Crystal; Functional; Largest Stoner factor
anti-CdCl2-type Y2C; linear response in LDA; 0.96